Computed values

CuZn9S9I (Pmc21) by r2SCAN+rVV10 -> magnetic moment per atom 0.00 μB/atom
Ba3(O2)4 (P-1) by r2SCAN -> magnetic moment per atom 0.00 μB/atom
V2AlB6 (P6/mmm) by r2SCAN -> magnetic moment per atom 0.00 μB/atom
W3SeF16 (P-1) by r2SCAN+rVV10 -> magnetic moment per atom 0.00 μB/atom
RePTe (Pmn21) by r2SCANh -> magnetic moment per atom 0.00 μB/atom
alpha-titanium(II) oxide by r2SCAN (remark: the magnetic order is undecided) -> magnetic moment per atom 0.00 μB/atom
Be2CdGe5As2Te2 (P-4m2) by r2SCAN -> magnetic moment per atom 0.00 μB/atom
CsRaBiTeO6 (P42/mmc) by PBEsol -> magnetic moment per atom 0.00 μB/atom